First-principles data

formula	symmetry	case	method	remark	result
Imm2 Cu2GeTe3(010) on F-43m ZnTe(110)	-	-	r²SCAN+rVV10	this method failed a lab check: work of separation	interfacial work of separation 0.832 J m-2
Ti$_{8}$C$_{5}$(01$\bar{1}$5) [R$\bar{3}$m] contact on AlN(10$\bar{1}$0) [P6$_{3}$mc]	-	-	r²SCAN+rVV10 with HSE06 band edges	this method failed a lab check: a barrier's change between two metals on one substrate	n-type barrier height 2.49 eV; p-type barrier height 3.16 eV
P-3m1 CaMg2Bi2(10-11) on P-3m1 SrMg2Bi2(10-11)	-	-	r²SCAN+rVV10	-	interfacial work of separation 1.01 J m-2; shortest interfacial contact distance 2.91 Å; interface dipole Δ 0.200 eV
P42/mnm TiO2(100) on Pnma PbCl2(001), fit 3	-	-	r²SCAN+rVV10 with HSE06 band edges	-	valence band offset E$_{v}$(film) − E$_{v}$(substrate) -0.390 eV; conduction band offset E$_{c}$(film) − E$_{c}$(substrate) -1.27 eV
Fm-3m SrF2(111) on R-3m Ba2NF(01-12), fit 2	-	-	r²SCAN+rVV10 with HSE06 band edges	-	valence band offset E$_{v}$(film) − E$_{v}$(substrate) -7.73 eV; conduction band offset E$_{c}$(film) − E$_{c}$(substrate) -0.501 eV
junction between CdSeTe (Te fraction 0.875) and CdMgTe (Cd fraction 0.0625) on MgTe(110)	-	-	HSE06+SOC	-	conduction band offset E$_{c}$(second layer) − E$_{c}$(first layer) 1.04 eV; valence band offset E$_{v}$(first layer) − E$_{v}$(second layer) 0.628 eV; calculated band gap of the first layer 1.17 eV; calculated band gap of the second layer 2.84 eV
F-43m CuI(110) on P2/c ScTaO4(110)	-	-	r²SCAN+rVV10	-	interfacial work of separation 0.327 J m-2; shortest interfacial contact distance 1.95 Å; interface dipole Δ 0.459 eV
SrLaScSiO6	F-43m	(210) surface	r2SCAN meta-GGA	-	surface energy σ 1.54 J m-2
In0.5Ga0.5As/InP on InP(001)	-	-	HSE06+SOC	-	conduction band offset E$_{c}$(second layer) − E$_{c}$(first layer) 0.292 eV; valence band offset E$_{v}$(first layer) − E$_{v}$(second layer) 0.440 eV; calculated band gap of the first layer 0.652 eV; calculated band gap of the second layer 1.38 eV
Pnnm CaBr2(010) on I41/a SrAu2O4(112)	-	-	r²SCAN+rVV10	-	interfacial work of separation 1.15 J m-2; shortest interfacial contact distance 2.13 Å; interface dipole Δ 0.107 eV
junction between SrZrO$_{3}$ and PbZr$_{0.5}$Ti$_{0.5}$O$_{3}$ on SrZrO$_{3}$(001)	-	-	a dielectric-dependent hybrid+SOC	-	valence band offset E$_{v}$(first layer) − E$_{v}$(second layer) -1.31 eV; calculated band gap of the first layer 5.93 eV; calculated band gap of the second layer 3.13 eV
La$_{5}$P$_{4}$Br	I4/m	-	r²SCAN+rVV10	-	shear modulus of elasticity 43 GPa; E-modulus 109 GPa